According to DFT-r2SCAN, Cl5Fr2OW in I4mm, no. 107 (at 2 GPa) has a cell length a of 6.942 angstrom, a c lattice constant of 10.42 angstrom, a density ρ of 5.441 g/cc, an average nearest-neighbor distance of 2.497 angstrom, a minimum first-shell coordination distance d_min of Fr of 3.481 angstrom and a longest Fr bond length in the first coordination shell of 3.583 angstrom.

According to DFT-r2SCAN, ReFePt in P3m1 (remark: not the ground state; doubtful) has a minimum optical phonon frequency ω_min at the Γ point (imaginary modes negative) of -27.35 cm^-1.

At the DFT-HSE06 level, the strontium copper phosphide SrCuP in F-43m, no. 216 shows a computed Eg^dir of 1.364 eV.

According to DFT-PBEsol, sphalerite TeZn (-1.6% uniaxial strain along [111]) has a minimum optical phonon frequency ω_min at the Γ point (imaginary modes negative) of 183.5 cm^-1.

According to DFT-r2SCAN, W3Rh5 intermetallic in Amm2, no. 38 (at 6 GPa) has a cell length a of 4.365 angstrom, a unit-cell edge length b of 5.431 angstrom, a c lattice constant of 9.504 angstrom, a density ρ of 15.71 g/cc, an average nearest-neighbor distance of 2.681 angstrom and a minimum first-shell coordination distance d_min of W of 2.676 angstrom.

At the LAK level, Ni2AgSn intermetallic in P63/mmc, no. 194 shows a N(E) within ~0.2 eV of EF of 0.656 states/eV per atom.

At the DFT-r2SCAN level, Pt2CoIn in P4/mmm shows a minimum optical phonon frequency ω_min at the Γ point (imaginary modes negative) of 90.02 cm^-1.

According to DFT-HSE06, the niobium zirconium tantalum silicide NbZrTa2Si2 in I4mm, no. 107 has a second-order elastic constant C33 of 382.7 GPa, a second-order elastic constant C44 of 83.08 GPa and a polycrystalline Poisson's ratio ν (Hill average) of 0.296.

According to r²SCAN+SOC, the hafnium scandium nitride Hf2ScN in P63/mmc, no. 194 (-2.4% uniaxial strain along [11-20]) has a N(E) within ~0.2 eV of EF of 0.805 states/eV per atom.

At the MACE-MPA-0+D3(BJ) (machine-learned potential) level, the strontium calcium antimonide SrCaSb in I4/mmm, no. 139 (at 6 GPa) (remark: without LO-TO splitting) shows a top zone-centre optical mode of 247 cm^-1.

At the DFT-r2SCAN level, BaScAgS2Se in Cmcm shows a cell length a of 4.048 angstrom, a unit-cell edge length b of 13.87 angstrom, a c lattice constant of 10.27 angstrom, a density ρ of 4.991 g/cc, an average nearest-neighbor distance of 2.642 angstrom and an average distance between Se and its 4 nearest neighbours of 2.691 angstrom.

According to r²SCAN+D3(BJ), CSbO3 in R-3m has a volume per atom of 12.8 Å³/atom.

At the optB88-vdW level, the calcium platinum nitride CaPtN in P4/mmm, no. 123 shows a volume per atom of 16.7 Å³/atom.

At the DFT-PBEsol level, the magnesium zinc oxide Mg2Zn3O5 in I-4m2, no. 119 (-2% biaxial strain in the (001) plane) shows a minimum optical phonon frequency ω_min at the Γ point (imaginary modes negative) of 75.25 cm^-1, an average κL at 300 K of 27.76 W/(m·K), a phonon thermal conductivity κph in the plane normal to c at 300 K of 32.81 W/(m·K) and a mean phonon thermal conductivity κph at 300 K, excluding phonon-isotope scattering of 29.82 W/(m·K).

At the DFT-HSE06 level, the scandium zirconium sulfide Sc2ZrS4 in Cmmm, no. 65 shows a volume per atom of 19.6 Å³/atom.

At the DFT-r2SCAN level, Ti2Al3 intermetallic in C2/m, no. 12 shows a mean distance between the titanium site and the 9 closest atoms of 2.802 angstrom.

According to MACE-MPA-0 (machine-learned potential), V5Pt intermetallic in Cmmm, no. 65 (on the lattice of Ta5Pt) (remark: without LO-TO splitting) has a top zone-centre optical mode of 125 cm^-1.

According to DFT-HSE06, InAlB2P4 in Pmm2 (at 5 GPa) has a computed band gap Eg of 0.89 eV.

According to GFN1-xTB (tight binding), Al4AsInP4 in R3m, no. 160 (remark: without LO-TO splitting) has a top zone-centre optical mode of 417 cm^-1.

At the DFT-HSE06 level, the lithium lanthanum iron oxide LiLa2FeO6 in R-3, no. 148 (remark: not the ground state) shows a cell length a of 5.448 angstrom, a c lattice constant of 13.05 angstrom, a density ρ of 6.484 g/cc and an average nearest-neighbor distance of 1.974 angstrom.

According to DFT-HSE06, the magnesium cadmium oxide MgCd4O5 in I4/m, no. 87 has a minimum optical phonon frequency ω_min at the Γ point (imaginary modes negative) of 80.80 cm^-1.

According to DFT-PBEsol, LaYPt2 intermetallic in Amm2, no. 38 (-0.8% biaxial strain in the (001) plane) has a volume per atom of 22.7 Å³/atom.

At the PBEsol+SOC level, the cobalt arsenide Co5As in Cmmm, no. 65 shows a N(E) within ~0.2 eV of EF of 1.028 states/eV per atom, a highest spin magnetic moment among all atomic sites of 1.401 Bohr magnetons and a maximum magnitude of the site-projected orbital moment of 0.053 Bohr magnetons.

According to r²SCAN+rVV10+SOC, Sn3Pt2S8Se2 in P3m1 (-0.5% uniaxial strain along [11-20]) has a volume per atom of 21.9 Å³/atom.